Simulation summary

With RPBE//r2SCAN+rVV10, we obtain for the clean ZrN(100) surface after uptake of 7.2 S atoms/nm² (0.84 nm² slab cell) (remark: a rebuilt layer, which a real surface needn't reach; the slab may be too thin) a work function Φ of 5.15 eV and a work function shift with respect to the unmodified surface of 3.03 eV.
With PBEsol on rescaled r2SCAN geometries, we obtain for a self-supporting film (orientation (100), thickness 1.28 nm) of orthorhombic nickel monosilicide (Pnma, #62) (20 atomic layers, Si termination top and bottom, bulk-truncated d_12(Si–Ni) = 0.87 Å, ordered H adatoms (5.4 nm⁻²) on the top face only) (remark: this method missed its lab check on elements' work functions) a work function Φ averaged over both faces of 4.90 eV.
Calculations on a self-supporting film (orientation (100), thickness 1.03 nm) of cubic osmium monosilicide (Pm-3m, #221) (7 atomic layers, symmetric Si termination) with r2SCAN (remark: this method missed its lab check on elements' work functions; magnetic here, unlike the bulk, perhaps spuriously) yield a work function of 5.19 eV.
With PBEsol on rescaled r2SCAN geometries, we obtain for a free-standing [111] nanowire (d = 0.63 nm) of cubic triniobium aluminide (Pm-3n, #223) (wire stoichiometry Al4Nb12, 16 atoms in the 1D unit cell) (remark: this method missed its lab check on elements' work functions; partly reconstructed from the ideal cut; counted from a Fermi level inside its gap) a work function of 3.68 eV.
Calculations on a self-supporting film (orientation (110), thickness 0.62 nm) of cubic cobalt monosilicide (P213, #198) (12-layer slab, both surfaces Si-terminated, cut 0.58 Å above the underlying Co/Si layer, ordered N overlayer at 3.7 atoms/nm² on the upper surface only) with PBEsol on rescaled r2SCAN geometries (remark: this method missed its lab check on elements' work functions) yield a work function Φ averaged over both faces of 4.97 eV.
Calculations on P(CH3)3 adsorbates on η2-CuAl(001) with Al/Cu termination, b < c < a axis convention (slab cell with a surface area of 1.23 nm²) with rev-vdW-DF2 yield a Φ at 0.8 adsorbates per nm² of 3.12 eV, an average Bader charge per adsorbate at a coverage of 0.8 nm⁻² of -0.09 e, a Φ at 1.6 adsorbates per nm² of 2.55 eV, an average Bader charge per adsorbate at a coverage of 1.6 nm⁻² of -0.14 e, a Φ at 2.4 adsorbates per nm² of 2.15 eV and an average Bader charge per adsorbate at a coverage of 2.4 nm⁻² of -0.17 e.
Calculations on a self-supporting film (orientation (100), thickness 1.8 nm) of cubic hafnium nitride (Fm-3m, #225) (8-atomic-layer-thick film) with PBEsol on rescaled r2SCAN geometries (remark: this method missed its lab check on elements' work functions) yield a work function of 2.33 eV.
Calculations on a free-standing 1.23 nm thick (100) film of Ni2Si (Pnma) (30 atomic layers, both faces Ni-terminated and cut 0.63 Å above the next Ni layer) with r2SCAN (remark: this method missed its lab check on elements' work functions) yield a work function of 4.79 eV.
Calculations on an ethylcyclopentadienyl adlayer on the mixed Al/Ru-terminated RuAl(110) surface (slab cell with a surface area of 1.77 nm²) with rev-vdW-DF2 (remark: a forced packing, past saturation) yield a Φ at 4.5 adsorbates per nm² of 4.04 eV and an average Bader charge per adsorbate at a coverage of 4.5 nm⁻² of -0.58 e.
Calculations on a free-standing [100] nanowire (d = 0.76 nm) of cubic tantalum carbide (Fm-3m, #225) (wire stoichiometry Ta9C9, 18 atoms in the 1D unit cell) with r2SCAN (remark: this method missed its lab check on elements' work functions; may not be converged in k-points) yield a work function of 3.53 eV.
With rev-vdW-DF2, we obtain for CH2CHCH2/Ir(100) (slab cell with a surface area of 1.19 nm²) a Φ at 0.8 adsorbates per nm² of 5.26 eV, an average Bader charge per adsorbate at a coverage of 0.8 nm⁻² of -0.13 e, a Φ at 1.7 adsorbates per nm² of 4.87 eV, an average Bader charge per adsorbate at a coverage of 1.7 nm⁻² of -0.18 e, a Φ at 2.5 adsorbates per nm² of 4.58 eV and an average Bader charge per adsorbate at a coverage of 2.5 nm⁻² of -0.21 e.
Calculations on a free-standing 0.61 nm thick (001) film of PdSi (Pnma) (8 atomic layers, both faces Si-terminated and cut 0.73 Å above the next Pd layer) with PBEsol on rescaled r2SCAN geometries (remark: this method missed its lab check on elements' work functions) yield a work function of 4.62 eV.
With RPBE on rescaled r2SCAN geometries, we obtain for a self-supporting film (orientation (010), thickness 2.43 nm) of orthorhombic hafnium disilicide (Cmcm, #63) (16-atomic-layer slab, Si-terminated on both sides, unrelaxed spacing of 2.10 Å to the subsurface Hf layer) (remark: this method missed its lab check on elements' work functions) a work function of 5.14 eV.
Calculations on a self-supporting film (orientation (010), thickness 1.16 nm) of orthorhombic AlCu3 (Pmmn, #59) (a shorter than b, 9 atomic layers, Al/Cu-terminated on both faces) with RPBE on rescaled r2SCAN geometries (remark: this method missed its lab check on elements' work functions) yield a work function of 4.14 eV.
Calculations on a self-supporting film (orientation (10-11), thickness 0.78 nm) of hexagonal niobium disilicide (P6222, #180) (20-layer slab, Si-terminated on both sides, outermost Si–Si interlayer spacing 0.67 Å before relaxation) with r2SCAN (remark: this method missed its lab check on elements' work functions; partly reconstructed from the ideal cut) yield a work function of 5.03 eV.
With r2SCAN+rVV10, we obtain for I-covered Ru(10-10) at a coverage of 1.1 I atoms/nm², starting from the clean surface (0.92 nm² slab cell) (remark: r2SCAN+rVV10's magnetism here may be an artefact; this method missed its lab check on level shifts) a work function Φ of 4.84 eV and a work function shift with respect to the unmodified surface of -0.02 eV.